{"formula": "NiAl", "sg": "Pm-3m", "case": "Ni self-interstitial", "xc": "r2SCAN + dilute-defect thermodynamics", "remark": "not checked against measurements; a host atom left its site as it relaxed; may not be converged with the cell's size", "effective E_f of the defect in stoichiometric material at low T [eV]": 4.26}
{"formula": "oxygen vacancy near the a-SiO2/a-InGaZnO4 interface", "case": "0.3 Å into the amorphous SiO2 from interface 1, at a site bonded to 1 In + 1 Si + 1 Zn, Fermi level at the VBM of amorphous InGaZnO4, against O2 molecules", "xc": "HSE06", "remark": "one site in one model; not checked against measurements", "formation energy of the +1 charge state [eV]": 2.50, "formation energy of the 0 charge state [eV]": 4.90}
{"formula": "beta-Si3N4", "sg": "P63/m", "case": "B interstitial defect, at the global minimum of its migration energy profile", "xc": "PBEsol", "remark": "a rival form or path lies close; not checked against measurements", "lowest principal value of the elastic dipole tensor for q = -1, E_F = E_VBM (positive = expansive) [eV]": 1.4, "second-largest principal value of the elastic dipole tensor P_ij at q = -1 with the Fermi level at the valence band edge (positive sign for expansion) [eV]": 16.4, "highest principal component of the elastic dipole tensor, P_max (charge state -1, Fermi level at the valence band maximum, positive for expansion of the host) [eV]": 29.6}
{"formula": "aqueous [ZrBr(OH)3(H2O)2]", "case": "distorted octahedral, singlet", "xc": "B3LYP-D4/C-PCM with no outer waters", "highest ν_harm [cm^-1]": 3845}
{"formula": "O at the Σ3 (112)[1-10] symmetric tilt grain boundary in fcc Cu", "case": "most stable interstitial site, one solute atom per 0.63 nm²", "xc": "r²SCAN", "remark": "this method missed its lab check", "ΔE_seg from a bulk Cu interstitial site (negative = attractive) [eV]": -0.76}
{"formula": "bare (110)-oriented tungsten surface", "case": "surface W atom (bonded to 10 W, and to Si of the adsorbate; 0.1 Å above the adsorbate-free surface's top heavy atom) beside reacted SiH2Cl2 (split into SiH2 (on W) and 2 × Cl (on W)), at a coverage of 0.88/nm²", "xc": "r2SCAN ΔSCF on r2SCAN+rVV10 geometries", "remark": "its lab check passed, but had no case like this; other products may be lower", "binding energy E_b of the tungsten 4f7/2 level with respect to the Fermi energy after calibration to one experimental line [eV]": 31.18, "W 4f7/2 chemical shift referenced to the substrate's own W 4f7/2 line [eV]": -0.21, "W 4f7/2 core-level shift excluding final-state screening, relative to the same line of the substrate [eV]": -0.05, "final-state contribution to the W 4f7/2 core-level shift relative to the substrate peak [eV]": -0.16}
{"formula": "TiSi2", "sg": "Fddd", "case": "Ti-site Pd at a (001) planar stacking fault (SF), shift vector 1/4[110], axes chosen so that b is shortest, a intermediate and c longest", "xc": "r²SCAN", "Bader charge on Pd at the site closest to the fault plane [e]": -0.60, "distance between palladium and its closest atom, for Pd on the site nearest the fault plane [Å]": 2.59, "QTAIM charge of Pd at a site remote from the fault [e]": -0.60, "d_NN(Pd) far from the fault [Å]": 2.572, "defect relaxation volume away from the fault, in the bulk-like region [Å³]": -0.4}
{"formula": "La atom dissolved interstitially in amorphous Ta2O5", "case": "defect charge +3, E_F at mid-gap, mean over cells (lowest-energy site in each)", "xc": "r²SCAN", "remark": "not checked against measurements; a learned potential made the glass; the glass settled further in some cells", "dissolution energy relative to bulk La [eV]": -7.71, "solution energy (atomic La reference) [eV]": -11.64}
{"formula": "Y on Mo's site in free-standing monolayer 2H-MoSe2", "xc": "dielectric-dependent range-separated hybrid r2SCAN", "remark": "a further charge may be stable", "upper end of the range of stable charges [e]": 1, "lower end of the range of stable charges [e]": -2}
{"formula": "CH3CHCH2 adsorbed on Al/Rh-terminated RhAl(110)", "xc": "rev-vdW-DF2", "remark": "this method missed its lab check", "binding energy to the surface (negative if bound) [eV]": -1.03, "reaction energy of formation from gaseous CH4 and gaseous H2 [eV]": 1.80}
{"formula": "aqueous conversion of [Ba(HO2)(OH)(H2O)6] (distorted dodecahedral, singlet, ligand bound by 1 O, protonated at O) to [Ba(HO2)(OH)(H2O)5] (capped trigonal prismatic, singlet, ligand bound by 1 O, protonated at O)", "case": "balanced by liquid water; ligand, in any protonation state: peroxide", "xc": "ωB97M-V/SMD//B3LYP-D4 with no outer waters", "remark": "not checked against measurements", "Gibbs energy change under standard-state conditions at 25 °C [kJ mol⁻¹]": 7.4}
{"formula": "amorphous oxide of In and Ga in the atomic ratio 1:2", "case": "O atom (bonded to 2 In and 2 Ga; 2.71 Å from the defect) at an O vacancy holding one H (charge +1; as H on metal; the missing O was bonded to 1 In and 3 Ga; nearest metals Ga at 2.1 Å, Ga at 2.1 Å, In at 2.2 Å, Ga at 2.4 Å and Ga at 3.2 Å)", "xc": "LAK on r2SCAN geometries", "remark": "such values missed their lab check; a learned potential made the glass", "NQCC C_Q for ¹⁷O [MHz]": 1.61}
{"formula": "amorphous In-Ga-Zn oxide (In:Ga:Zn = 3:1:2)", "case": "O atom (bonded to 3 In and 1 Zn; 3.35 Å from the defect) (the lower in coupling of 2 such) at interstitial H (charge -1; as a hydroxyl; nearest metals Zn at 2.4 Å, Zn at 2.4 Å, Zn at 2.5 Å, In at 2.8 Å and In at 2.9 Å)", "xc": "r²SCAN", "remark": "such values missed their lab check; a learned potential made the glass; metals trap two of the electrons, and in HSE06 such forms are almost never as stable as charge +1", "NQCC C_Q for ¹⁷O [MHz]": -2.92, "electric field gradient asymmetry parameter": 0.67}
{"formula": "a-InGaZnO (In:Ga:Zn = 2:1:3)", "case": "In atom (bonded to 6 O; to 5 O without the defect; 3.57 Å from the defect) at interstitial H (charge -1; as a hydroxyl; nearest metals Zn at 2.4 Å, Ga at 2.5 Å, In at 2.7 Å, In at 2.7 Å and In at 2.7 Å)", "xc": "LAK on r2SCAN geometries", "remark": "such values missed their lab check, which had only other elements; a learned potential made the glass; metals trap two of the electrons, and in HSE06 such forms are almost never as stable as charge +1; includes a lasting rearrangement of the glass", "¹¹⁵In quadrupolar coupling constant C_Q [MHz]": -71}
{"formula": "HfO2 on the Ga-terminated GaAs(001) surface", "case": "mean line of the regular Hf atoms inside the amorphous HfO2 in a stack", "xc": "r2SCAN ΔSCF on HSE06 geometries", "remark": "one small model of the interface", "Hf 4f binding-energy shift from gaseous HfF4, with the solid referenced to the VBM of GaAs and the gas to the vacuum level [eV]": -9.12}
{"formula": "Cu substituting for Al at the coincidence interface of Al-terminated θ-CuAl2(001) with O-terminated α-quartz SiO2(0001)", "case": "one antisite atom per 1.08 nm², 3:5 coincidence of surface cells, 15° rotation, SiO2 strained by 3.5% and -0.4%", "xc": "RPBE", "remark": "the same calculation in r2SCAN missed its lab check; an idealized interface, with no sites tried inside the SiO2; the partner has distorted; a lower structure may exist; the conductor would break within itself first; the fracture surfaces are metastable; the bare oxygen-rich face may have a lower form", "per-antisite change in the ideal work of separation (Rice–Wang), CuAl2 fracture surface, negative if embrittling [eV]": 0.19}
{"formula": "clean Si(001)-2×1, calculated in a cell of four dimers", "case": "reaction Ge2H6(g) → GeH3* + GeH3* (dissociative adsorption; the two halves go to facing atoms of two dimer rows) at whichever two nearby dimer atoms give the lowest path (bare Si and bare Si), 1.18 nm² cell", "xc": "HSE06-D3(BJ)//r2SCAN+rVV10", "remark": "not checked against measurements", "reactant adsorption energy (negative if bound) [eV]": -0.92, "energy of the product at the best site found, relative to the separated reactants [eV]": -2.76}
{"formula": "180° domain wall on (100) in polar orthorhombic (Pca21) HfO2", "case": "with the tetragonal pattern reversed and the polar layers in register, strained across the polar axis by +3% along a and 0% along b", "xc": "r2SCAN+rVV10", "remark": "not checked against measurements", "theoretical energy gap (of a single domain, on the supercell's k-mesh) [eV]": 5.0, "theoretical energy gap (with the walls, on the supercell's k-mesh) [eV]": 4.6, "valence band edge relative to the single-domain value [eV]": 0.28, "ΔE_CBM (vs. single domain) [eV]": -0.11}
{"formula": "a-SiO2 (4.1 OH/nm²)", "case": "reaction O-[C4H12NSi]* + Ru(EtCp)2 → O-Ru(EtCp)* + [C4H12NSi]EtCp (Ru(EtCp)2 = bis(ethylcyclopentadienyl)ruthenium) at a full inhibitor layer of bis(dimethylamino)dimethylsilane (bound by SiMe2(NMe2)2 + H* → SiC4H12N* + C2H7N; 2.1 per nm²), less one molecule per cell,, surface cell area 1.45 nm², p = 10 Pa", "xc": "transition-state theory on optB88-vdW//r2SCAN+rVV10", "remark": "not checked against measurements; a higher saddle may lie on the way; an unconfirmed saddle; one patch of a glass that a learned potential made; the reference layer relaxed to a lower form; the slab has a lower form; with estimated vibrations", "log10 k_fwd (k_fwd in s⁻¹, adsorbed reactant) at 250 °C": -26.7}
{"formula": "amorphous oxide of In and Zn in the atomic ratio 1:3", "case": "In atom (neighbours O at 2.09, 2.14, 2.20, 2.21 and 2.41 Å; nearest metal Zn at 3.12 Å; 2.09 Å from the defect) at an O vacancy (charge +1; the missing O was bonded to 2 In and 2 Zn; nearest metals Zn at 1.8 Å, In at 2.1 Å, Zn at 2.2 Å, In at 2.9 Å and Zn at 3.0 Å)", "xc": "r²SCAN", "remark": "not checked against measurements; a learned potential made the glass; it may ionize in a larger cell; this method's Ga and In couplings were 30 to 70% too small in two measured radicals; the isotropic part lacks core polarization; this form is never the stable one in HSE06", "a_iso(¹¹⁵In) [MHz]": 1135, "¹¹⁵In hyperfine interaction along the principal axis of weakest coupling [MHz]": 1095, "intermediate-magnitude principal value of the ¹¹⁵In hyperfine tensor [MHz]": 1098, "principal ¹¹⁵In hyperfine coupling constant of greatest magnitude [MHz]": 1213}
{"formula": "a-Al2O3 (7.2 OH/nm²)", "case": "dicarbonyl(methylcyclopentadienyl)(nitrosyl)molybdenum adsorbed on a full inhibitor layer of bis(dimethylamino)dimethylsilane (bound by SiMe2(NMe2)2 + H* → SiC4H12N* + C2H7N; 1.8 per nm²), less one molecule per cell,, surface cell area 1.11 nm², p = 10 Pa", "xc": "transition-state theory on HSE06-D3(BJ)//r2SCAN+rVV10", "remark": "not checked against measurements; one patch of a glass that a learned potential made; the slab has a lower form; with estimated vibrations", "log10 of the equilibrium fractional coverage of the molecular (non-dissociated) precursor state at 250 °C, ignoring its reactions": -5.0}
{"formula": "Mo (110), bare", "case": "acetylacetone (enol) adsorbed, supercell area of 1.12 nm²", "xc": "r2SCAN+rVV10", "Δμ per cell on adsorption (positive for positive end outward) [e Å]": 0.56, "work function change upon adsorption [eV]": -0.95, "ZPE correction to E_ads [eV]": -0.07, "molar entropy of adsorption (harmonic) at 250 °C and 1 bar [J/(mol K)]": -233}
{"formula": "indium-doped Si3Ge (P-4m2) containing 7.5×10²⁰ cm⁻³ of substitutional In_Ge (6.25% of that sublattice)", "case": "long-range-ordered alloy, regularly spaced neutral dopants, constrained to the pristine r2SCAN cell, no SO coupling", "xc": "HSE06 on r2SCAN geometries", "remark": "not checked against measurements", "energy of the VBM above the Fermi level for the undoped host at the same hole concentration, assuming rigid bands [eV]": 0.277, "DOS(E_F) of the pristine host under equivalent rigid-band hole doping [per eV per cm³]": 4.4e+21}
{"formula": "CH3CH2C adsorbed on Si-terminated hexagonal MoSi2(10-11)", "xc": "rev-vdW-DF2", "shortest C–Si bond length between adsorbate and surface [Å]": 1.93, "shortest C–Mo bond length between adsorbate and surface [Å]": 2.64, "C–C bond distance in the adsorbate [Å]": 1.53, "C–H bond length in the adsorbate [Å]": 1.10}